Calculations on a single fluorine atom on the (0001) face of zirconium with GGA-PBEsol yield a shortest distance to an Zr atom at the transition state of the lowest-barrier hop of 2.14 Å, a transition-state height above the clean surface's topmost atom, for the lowest-barrier hop of 1.51 Å and an abs(μ_spin) on the adatom (Hirshfeld, easiest-hop saddle) of 0.00 μ_B. Calculations on one adsorbed H atom on the bare (100) surface of ZrN with r²SCAN+rVV10 (remark: the program warned about an electronic state) yield a shortest adatom–Zr bond length at the global-minimum site of 1.94 Å, an adatom height at the lowest-energy site, relative to the outermost atom of the clean surface of 2.03 Å, a Bader charge in the ground-state adsorption site of -0.64 e and a size of the adatom's Hirshfeld spin moment at its lowest-energy binding site of 0.00 μ_B.